r²SCAN+rVV10 run on cubic indium monoarsenide (F-43m), platinum substitutional on indium finished: nearest-neighbour Pt–As distance, charge state +1 = 2.41 Å, Δr(Pt) from the lattice site, q = +1 = 0.13 Å, nearest-neighbour Pt–As distance, charge state 0 = 2.43 Å, Δr(Pt) from the lattice site, q = 0 = 0.08 Å
DD-RSH-CAM run on CuAu-ordered GaAlAs2 (P-4m2), Pt on Ga's site, an ordered alloy finished: nearest-neighbour Pt–As distance, charge state +2 = 2.40 Å, Δr(Pt) from the lattice site, q = +2 = 0.05 Å, nearest-neighbour Pt–As distance, charge state +1 = 2.42 Å, Δr(Pt) from the lattice site, q = +1 = 0.01 Å, nearest-neighbour Pt–As distance, charge state 0 = 2.42 Å, Δr(Pt) from the lattice site, q = 0 = 0.11 Å